[r2SCAN+rVV10] parallel-plate capacitor of wurtzite-type Al₀.₆₇Sc₀.₃₃N(0001) with both Al(111) plates grounded, 8 cation planes thick, ordered alloy with zigzag chains of the rarer cation, fcc Al strained to fit the film, abrupt single-domain model, polarized from bottom to top, with one N vacancy in the layer of cation plane 4 from the bottom, one per 55 Å², neutral cell, planes counted from the interface that the polarization points away from (remark: not checked against measurements; an electrode reconstructed): out-of-plane polar shift between the cation and anion sublattices at cation layer 7 = 0.53 Å, out-of-plane polar shift between the cation and anion sublattices at cation layer 8 = 0.58 Å